Computed values

Crystal; Symmetry; Theory; Remark; Result
SnGe2STe2; P3m1; rSCAN; -; harmonic average of the effective mass of holes over crystal directions 0.236 m_0
NaLiRaSnSe4; #82; r2SCAN+D3(BJ); -; "harmonic average of the effective mass of holes over crystal directions 1.146 m_0; maximum zone-centre phonon frequency ω_max of the modelled cell 328.0 cm-1; mixing energy relative to Li2RaSnSe4 and Na2RaSnSe4 in the I-42m structure -9.515 meV/atom"
YAgTe2; #164; DFT (PBEsol); doubtful: the gap is so narrow that the bands may be inverted; harmonic average of the effective mass of holes over crystal directions 0.193 m_0
In2Ga4AlN7; #44; r2SCAN+rVV10; -; harmonic average of the effective mass of holes over crystal directions 0.450 m_0
Mg2SCl2; #166; LMBJ; doubtful; harmonic average of the effective mass of holes over crystal directions 0.833 m_0
Sc3InAl2N6; #164; r2SCAN meta-GGA; -; harmonic average of the effective mass of holes over crystal directions 0.657 m_0
Sr4GeS5; #139; r2SCAN meta-GGA; -; harmonic average of the effective mass of holes over crystal directions 0.271 m_0
Sr3Al2O6; #139; mBJ; -; harmonic average of the effective mass of holes over crystal directions 1.232 m_0